{"formula": "RbNaMg2P2", "sg": "P4mm, tetragonal", "case": "neutral Rb vacancy, 24-atom simulation cell", "xc": "DD-RSH-CAM", "theoretical gap between filled and empty levels [eV]": 0.000, "net spin moment of the cell [μB]": 1, "largest spin moment on one atom [μB]": 0.077}
{"formula": "In3BAs2Sb2", "sg": "P1", "case": "Fe substituting for In (site 1 of 3), 1 in 12", "xc": "r2SCANh", "remark": "doubtful: the moment doesn't fit the electron count, so bands are partly filled on this k-mesh", "theoretical gap between filled and empty levels [eV]": 0.000, "net spin moment of the cell [μB]": 4, "largest spin moment on one atom [μB]": 3.386}